Calculations on Yb2O2S in P-3m1 with DFT-HSE06 yield a median energy of the optical transitions of 9.187 eV. With PET-OMAD-S (machine-learned potential), we obtain for a neutral lanthanum vacancy defect in tetragonal La₂Ni₄AlP₃ in P-4m2, no. 115 (30-atom supercell, referenced to the pure elements) a defect formation energy of 4.08 eV. With vdW-DF-cx, we obtain for a germanium atom occupying a gallium lattice site in cubic Ba₂GaSn₆ in Fm-3m, no. 225 (1 out of 4) a density of states within about 0.4 eV of the Fermi level of 0.515 states/eV per atom. With DFT-HSE06, we obtain for rhombohedral Sc₂GaAl₂N₅ in R3m, no. 160 a theoretical widest gap near the Fermi level of 2.250 eV and a theoretical gap between filled and empty levels of 2.250 eV. Calculations on rhombohedral Sc₄Tl₃InSe₈ in R-3m, no. 166 with MACE-MPA-0 (machine-learned potential) yield an elastic Debye temperature of 222.6 K. Calculations on a strontium atom occupying a barium lattice site in monoclinic BaC₂ in C2/c, no. 15 (1 out of 8) with optB88-vdW (remark: doubtful: it includes the strain energy of another functional's geometry) yield a substitution energy of -0.12 eV. Calculations on tetragonal Hf₂PtPb in P4/mmm, no. 123 with DFT (LDA) yield a volume of 19.0 Å³/atom. Calculations on tetragonal K₂NaScF₆ in I4/m, no. 87 with HSE12s yield a theoretical band gap of 9.69 eV.